Calculated properties

MgAs2 (Pna21, no. 33) | PBEsol | direction-averaged hole mass m_h (harmonic mean) 0.799 m0 | polycrystalline shear modulus in the Voigt-Reuss-Hill approximation 16.34 GPa | modulus of elasticity (Hill average) 43.76 GPa | highest zone-center phonon frequency of the computed cell 308.4 1/cm | Poisson's ratio ν_H in the Hill approximation 0.339 | longitudinal sound speed in the polycrystalline material 4.321 km/s
Ba2WInO6 (Fm-3m), Ca substituting for Ba, 1 in 8 | r2SCAN (remark: doubtful: the average over energy may be far from the value at the Fermi level itself, and can even change the other way) | average DOS within approximately ±0.4 eV of the Fermi level 0.578 states/eV per atom
CuAl2Se4 (I-42m, no. 121), (101) facet, 4.8 Å thick | SOGGA | vacuum work function 5.79 eV
RbAuF6 (R-3), neutral F interstitial, 24-atom cell, from the pure elements | PBEsol | ΔE_f 1.03 eV
In2Al2AsSb3 (P1), (010) surface, 11.0 Å film | r2SCAN+SOC (remark: doubtful: it includes the strain energy of another functional's geometry) | surface energy σ 0.52 J/m^2
IrRhCoCu (P3m1, no. 156), Pt at the Co position, substituted fraction x = 1/9 | r2SCAN | average DOS within approximately ±0.4 eV of the Fermi level 0.762 states/eV per atom | degree of spin polarisation around E_F -12.42 % | total spin magnetic moment of the cell 28.47 μB | max. atomic spin moment m_s 2.139 μB
Ti3ZnN (Pm-3m, no. 221) | r2SCAN | unit-cell edge length a 4.086 Å
NbGeAs (P4/nmm, no. 129), (100) facet, 7.1 Å thick | HSE06 | theoretical electronic band gap 0.00 eV
Y2RuCo, (110) surface slab, approximately 7 Å thick, with Pt on the outermost Co sites | r2SCAN (remark: doubtful) | degree of spin polarisation around E_F -8.26 %
La3FeC3 (Cmcm, no. 63), (001) facet, 8.2 Å thick | PBEsol+DMFT | largest local d moment surviving at long times in the paramagnet 0.815 μB | max. d-shell μ_inst 1.855 μB | quasiparticle mass renormalisation 1.368
Sr2Sc2O5 (C2/m, no. 12), neutral O self-interstitial, vs. pure elements, 36 atoms/cell | rMS-RPBEl (remark: doubtful: it includes the strain energy of another functional's geometry) | ΔE_f 0.00 eV
ordered Y3GaSe4.5S1.5 (P1, no. 1) | r2SCAN | heat of formation -1.87 eV atom⁻¹
orthorhombic tantalum(V) nitride, Re at the Ta position (site 2 of 2), substituted fraction x = 1/18 | PBE0 (remark: doubtful) | theoretical largest energy gap near the Fermi level 1.818 eV
V4CrCo (P4/mmm, no. 123) | PET-OMat-S (machine-learned potential) | heat of formation -0.09 eV atom⁻¹
ordered Sc0.5Ga0.25Al0.25N (Pm, no. 6), Cd at the Ga position, substituted fraction x = 1/4 | MACE-MPA-0+D3(BJ) (machine-learned potential) | energy of substitution 2.56 eV
B2 RuAl (Pm-3m), Sc substituting for Ru, 1 in 16 | r2SCAN+SOC | average DOS within approximately ±0.4 eV of the Fermi level 0.718 states/eV per atom
NbW3Se6Te2 (P3m1), neutral Nb-on-Te antisite (site 1 of 2), 36-atom cell | HSE06 | average DOS within approximately ±0.4 eV of the Fermi level 0.275 states/eV per atom
ordered AlP0.2Sb0.8 (R3m, no. 160), (11-20) facet, 6.4 Å thick | LDA (remark: doubtful: the gap is so narrow that the bands may be crossed or inverted) | theoretical electronic band gap 0.14 eV
ScHf3C2S2 (P3m1, no. 156), (11-20) facet, 5.0 Å thick | HSE06 | average DOS within approximately ±0.2 eV of the Fermi level 0.498 states/eV per atom
MgZrAl (P-62m, no. 189) | HSE06 | average DOS within approximately ±0.2 eV of the Fermi level 0.415 states/eV per atom
CaC12 (P6/mmm, no. 191), 2D form, 1-layer slab | r2SCAN+D3(BJ) | average DOS within approximately ±0.2 eV of the Fermi level 0.185 states/eV per atom
ordered Zr0.5Ti0.5PtSi (R3m, no. 160), neutral Si-site vacancy (10-fold site), vs. pure elements, 24 atoms/cell | HSE06 (remark: doubtful: it includes the strain energy of another functional's geometry) | ΔE_f 4.22 eV
RbAmCO5 (P63/mmc, no. 194), neutral C-site vacancy, supercell of 48 atoms | N12 | total spin magnetic moment of the cell 20 μB | max. atomic spin moment m_s 4.193 μB
ordered Hf0.5Zr0.5S0.5Se1.5 (P3m1, no. 156) | HSE06+D3(BJ) | theoretical largest energy gap near the Fermi level 0.971 eV | theoretical HOMO-LUMO gap 0.971 eV
Sn2Bi10Se9O12 (Cm), far pair | PBEsol (remark: doubtful: the cells may differ in a second way, such as a distortion that only some of them made, so their differences needn't come from the stated change) | defect pairing energy (negative when pairing is favourable) -0.363 eV
MgY2Sn9 (P4/mmm, no. 123), neutral interstitial O atom, vs. pure elements, 24 atoms/cell | MACE-MPA-0 (machine-learned potential) | ΔE_f -2.70 eV
SrSnS2 (Pmn21), (110) surface, 11.7 Å film | SevenNet-l3i5 (machine-learned potential) | surface energy σ 0.59 J/m^2
Mg2CdZn2O5 (C2), neutral Mg vacancy, 30-atom cell | r2SCAN | total spin magnetic moment of the cell 2 μB | max. atomic spin moment m_s 0.367 μB
Li6AsPS2Se6 (Cm, no. 8) | PBEsol | heat of formation -0.75 eV atom⁻¹
Ta2W (I4/mmm, no. 139), (001) facet, 14.6 Å thick | r2SCAN | average DOS within approximately ±0.2 eV of the Fermi level 0.750 states/eV per atom
Ag14GaSn (Amm2), neutral Ag vacancy (site 5 of 7), 32-atom cell, from the pure elements | HSE06 (remark: doubtful: it includes the strain energy of another functional's geometry) | ΔE_f 0.90 eV
ordered Cd0.25Hg0.75As2 (C222, no. 21) | r2SCAN | alloy formation enthalpy from the I4122 parent compounds CdAs2 and HgAs2 4.155 meV per atom